LiEu2(CN2)I3 in Fd-3m, #227, evaluated at temperature T = 300 K; r2SCAN; 50% quantile of the κL-weighted phonon frequency distribution for a 100 nm grain size 34 cm⁻¹; 90% quantile of the κL-weighted phonon frequency distribution for a 100 nm grain size 85 cm⁻¹
Pt2SnS6 in C2/m, #12, evaluated at temperature T = 600 K; r²SCAN+rVV10; 50% quantile of the κL-weighted phonon frequency distribution for a 100 nm grain size 84 cm⁻¹; 90% quantile of the κL-weighted phonon frequency distribution for a 100 nm grain size 138 cm⁻¹
Sr2Ca2Bi2O in I4/mmm, #139, evaluated at temperature T = 300 K; r²SCAN+rVV10; 50% quantile of the κL-weighted phonon frequency distribution for a 100 nm grain size 59 cm⁻¹; 90% quantile of the κL-weighted phonon frequency distribution for a 100 nm grain size 211 cm⁻¹
PdP3O9 in P-1, at 600 K; r2SCAN; 50% quantile of the κL-weighted phonon frequency distribution for a 100 nm grain size 70 cm⁻¹; 90% quantile of the κL-weighted phonon frequency distribution for a 100 nm grain size 451 cm⁻¹
Sr3MgGe2O8 in C2/c, at 300 K; r2SCAN; 50% quantile of the κL-weighted phonon frequency distribution for a 100 nm grain size 69 cm⁻¹; 90% quantile of the κL-weighted phonon frequency distribution for a 100 nm grain size 346 cm⁻¹
AgNi2TeO6 in P1, #1, evaluated at temperature T = 600 K; r²SCAN+U; 50% quantile of the κL-weighted phonon frequency distribution for a 100 nm grain size 68 cm⁻¹; 90% quantile of the κL-weighted phonon frequency distribution for a 100 nm grain size 151 cm⁻¹
GdF3 in Pnma, #62, evaluated at temperature T = 300 K; r2SCAN; 50% quantile of the κL-weighted phonon frequency distribution for a 100 nm grain size 75 cm⁻¹; 90% quantile of the κL-weighted phonon frequency distribution for a 100 nm grain size 203 cm⁻¹
Ba2ScSbO6 in Fm-3m, #225, evaluated at temperature T = 300 K; r2SCAN; 50% quantile of the κL-weighted phonon frequency distribution for a 100 nm grain size 102 cm⁻¹; 90% quantile of the κL-weighted phonon frequency distribution for a 100 nm grain size 308 cm⁻¹
BaNi(SeO4)2 in R-3, #148, evaluated at temperature T = 600 K; r²SCAN+U; 50% quantile of the κL-weighted phonon frequency distribution for a 100 nm grain size 61 cm⁻¹; 90% quantile of the κL-weighted phonon frequency distribution for a 100 nm grain size 188 cm⁻¹
Li2ThP2 in P-3m1, #164, evaluated at temperature T = 300 K; r2SCAN; 50% quantile of the κL-weighted phonon frequency distribution for a 100 nm grain size 76 cm⁻¹; 90% quantile of the κL-weighted phonon frequency distribution for a 100 nm grain size 219 cm⁻¹
CaV2O6 in C2/m, #12, evaluated at temperature T = 300 K; r2SCAN; 50% quantile of the κL-weighted phonon frequency distribution for a 100 nm grain size 138 cm⁻¹; 90% quantile of the κL-weighted phonon frequency distribution for a 100 nm grain size 561 cm⁻¹
CrZrSnO6 in P42nm, #102, evaluated at temperature T = 300 K; r²SCAN+U; 50% quantile of the κL-weighted phonon frequency distribution for a 100 nm grain size 100 cm⁻¹; 90% quantile of the κL-weighted phonon frequency distribution for a 100 nm grain size 237 cm⁻¹